Simulation summary

At the DFT-r2SCAN level, an In atom (bonded to 4 O; 3.61 Å from the defect) at an O vacancy holding one H (charge +1; as H on metal; the missing O was bonded to 2 In and 2 Zn; nearest metals Zn at 2.0 Å, Zn at 2.0 Å, In at 2.1 Å, Zn at 3.2 Å and Ga at 3.3 Å) in a-InGaZnO4 (cooling rate 270 K/ps) (remark: such values missed their lab check, which had only other elements; a learned potential made the glass; includes a lasting rearrangement of the glass) shows a quadrupole coupling C_Q of ¹¹⁵In of 152 MHz and a field-gradient asymmetry η of 0.57.